DFT results

Formula & Space group & Case & Functional & Strain energy [meV atom⁻¹] & Average in-plane stress (tensile positive) [GPa] \\
\hline
InGaAsSb & Pmm2 & (001) biaxial strain, ε = -0.75% & PET-OMAD-S (machine-learned potential) & 0.655 & -0.494 \\